First-principles data

| formula | space group | case | functional | remark | classical energy barrier to three-dimensional migration (no ZPE) [eV] | ZPE-corrected 3D migration barrier (ZPE from RPBE) [eV] |
|---|---|---|---|---|---|---|
| Co | P6<sub>3</sub>/mmc | He<sub>i</sub> migration, ferromagnetic state | PBEsol on rescaled RPBE geometries | not checked against measurements | 0.18 | 0.16 |